Computed values

Within DFT (r2SCAN), the Y3AlO6(21-34) surface (space group R-3, no. 148) (outermost layer Y2O3, subsurface YO3) is found to have a shift of the outer O atoms toward the vacuum, relative to the slab midplane of -0.10 angstrom and a shift of the outer Y atoms toward the vacuum, relative to the slab midplane of -0.30 angstrom.
The (110) surface of KNa2BN2 (space group I4/mmm) (ending in half a plane of Na over KBN2) was studied in DFT (r2SCAN), where its shift of the outer Na atoms toward the vacuum, relative to the slab midplane equals -0.17 angstrom.
the β-TeO2(001) surface (space group Pbca, no. 61) (outermost layer O, subsurface Te) was studied in r²SCAN+rVV10, where its shift of the outer O atoms toward the vacuum, relative to the slab midplane equals -0.04 angstrom.
Within r²SCAN+U, the 2H delafossite CuCrO2(10-11) surface (outermost layer half a plane of O, subsurface half a plane of CuO, half a plane of Cr, half a plane of CuO, half a plane of O and Cr) is found to have a shift of the outer O atoms toward the vacuum, relative to the slab midplane of -0.07 angstrom.